Crystal  Symmetry  Case  Theory  Remark  Result
TaN (tantalum(III) nitride)  P$\bar{6}$2m  Au$_{Ta}$, most stable of the symmetry-inequivalent sites  PBEsol on r2SCAN geometries  not checked against measurements; may not be converged with the cell's size  heat of solution of gold (references: bulk Au and bulk Ta) 4.95 eV
monoclinic ZrO2  P21/c  Hg on Zr's site, charge -1, spin 1/2, about C1 symmetry, nucleus: Zr with 7 O at 2.01 to 2.33 Å, 4.67 Å from the atom with the most spin  HSE06  this charge is never the stable one; the isotropic part is numerically unsure by about 3 MHz; the isotropic part lacks core polarization  isotropic hyperfine parameter a for zirconium-91 -16.1 MHz